Al3ZnNb2 in No. 194, (10-10) surface plane, 4.4 Å thick / r²SCAN+SOC / surface formation energy: 2.05 J m-2
Y4Al3Zn3 in Amm2 / r²SCAN+SOC (remark: doubtful: it includes the strain energy of another functional's geometry) / mixing energy relative to Y2Al3 and Y2Zn3 in the Cmcm structure: -15.38 meV atom⁻¹
PdSrSb in No. 109, Ca dopant on a Sr site, sublattice concentration 1/10 / HSE / ΔE_sub: 0.21 eV
AlW4Ta5 in No. 123, (110) surface plane, 9.2 Å thick / GAM (remark: doubtful: it includes the strain energy of another functional's geometry) / surface formation energy: 3.38 J m-2
AgAu2Mg2 in No. 127 / DFT-LDA (remark: doubtful) / average DOS within approximately ±0.4 eV of the Fermi level: 0.288 states/eV per atom
ZrSSe in P63mc, neutral Se vacancy, 24-atom cell / DFT-LDA (remark: doubtful: the moment doesn't fit the electron count, so bands are partly filled on this k-mesh) / total magnetization of the cell: 1.746 μB / largest local spin magnetic moment μ_spin: 0.483 μB
CoSeBr in No. 12, freestanding sheet, 4 monolayers / rVV10 (remark: doubtful) / CBM effective mass: 0.40 mₑ
In2GeSTe2 in No. 107, (110) surface plane, 5.9 Å thick / SG4 / calculated band-gap energy: 0.00 eV
GaCsSe2 in No. 15, neutral Ga vacancy, vs. pure elements, 32 atoms/cell / HSE (remark: doubtful: it includes the strain energy of another functional's geometry) / energy of formation: 3.99 eV
ScAgZn2 in F-43m, (110) surface, 6.8 Å film / GGA-PBEsol / average DOS within approximately ±0.2 eV of the Fermi level: 0.623 states/eV per atom
Ta2W2VC5 in I4/mmm, neutral W vacancy, 50-atom cell, from the pure elements / r²SCAN+D3(BJ)-ATM (remark: doubtful: it includes the strain energy of another functional's geometry) / energy of formation: 0.85 eV
Ga9In15Te12As2Se10 in No. 8, far configuration / DFT-LDA (remark: doubtful) / total magnetization of the cell: 0.000 μB
RuMn5Nb6 in No. 71 / r²SCAN / average DOS within approximately ±0.4 eV of the Fermi level: 0.430 states/eV per atom / Voigt–Reuss–Hill shear modulus: 103.9 GPa / E_Hill: 271.8 GPa / ν (Hill average): 0.307 / longitudinal acoustic velocity (polycrystalline average): 6.477 km/s / shear sound speed (polycrystalline): 3.415 km/s
CdK2Cs2P2 in No. 166 / r²SCAN / volume: 41.1 Å³ per atom
Pt2FeW in No. 123, (110) surface plane, 3.8 Å thick / GGA-PBEsol / net magnetic moment μ: 0.85 Bohr magnetons per atom
BaZn2Si2 in I4/mmm, (100) surface, 8.9 Å film / BEEF-vdW / average DOS within approximately ±0.2 eV of the Fermi level: 0.295 states/eV per atom
Zr5S8 in No. 12 / r²SCAN / lattice parameter along the a axis: 12.27 Å / lattice parameter b: 7.294 Å / unit cell dimension c: 8.732 Å
Al6Sc2Y in No. 191, (10-10) surface plane, 6.7 Å thick / HSE (remark: doubtful: it includes the strain energy of another functional's geometry) / surface formation energy: 1.35 J m-2
Co2La2Mg in No. 127, (101) surface plane, 8.7 Å thick / r²SCAN / surface formation energy: 0.57 J m-2
Y5Se5S2 in No. 12 / HSE / average DOS within approximately ±0.4 eV of the Fermi level: 0.140 states/eV per atom
Ru2MoNb3 in No. 123, (110) surface plane, 9.0 Å thick / GGA-PBEsol (remark: doubtful) / average DOS within approximately ±0.2 eV of the Fermi level: 0.850 states/eV per atom
UCuPO in P4/nmm, (100) surface, 3.7 Å film / rVV10 / net magnetic moment μ: 0.50 Bohr magnetons per atom
WMn4Al in F-43m, Re substituting for Mn, 1 in 16 / GGA-PBEsol / average DOS within approximately ±0.4 eV of the Fermi level: 1.203 states/eV per atom / electron spin polarization in an energy window around E_F: 7.77 % / largest local spin magnetic moment μ_spin: 0.612 μB
NiK3O2 in No. 136, (100) surface plane, 9.0 Å thick / HSE / E_vac − E_CBM: 1.58 eV
Lu2Te3 in Fddd, (010) surface, 11.9 Å film / HSE / calculated E_g (direct): 1.566 eV
calcium difluoride in No. 225, (311) surface plane, 21.2 Å thick / SevenNet-0+D3(BJ) (machine-learned potential) / surface formation energy: 1.15 J m-2; vs experiment: CaF2 (fluorite, Fm-3m): surface energy 0.45 J/m² (controlled cleavage)
SrMg3Cu in P21/m, (110) surface, 8.1 Å film / r²SCAN+rVV10 / work function φ: 3.08 eV
MgLa9Sn2 in P4/mmm, neutral Mg-on-Sn antisite, 24-atom cell / HSE / average DOS within approximately ±0.4 eV of the Fermi level: 1.043 states/eV per atom
Zn2Ni3La in No. 63, (110) surface plane, 12.2 Å thick / WC / average DOS within approximately ±0.2 eV of the Fermi level: 0.677 states/eV per atom
monoclinic lanthanum orthotantalate in No. 14, Sr dopant on a La site, sublattice concentration 1/4 / B3LYP / calculated largest gap near E_F: 3.223 eV / calculated gap between the highest occupied and lowest unoccupied levels: 2.037 eV / total magnetization of the cell: 1 μB / largest local spin magnetic moment μ_spin: 0.481 μB
NaCsPo in No. 129, (100) surface plane, 5.4 Å thick / GGA-PBEsol / surface formation energy: 0.23 J m-2
Al2SrTe4 in No. 125, (100) surface plane, 12.3 Å thick / TASK / calculated E_g (direct): 3.209 eV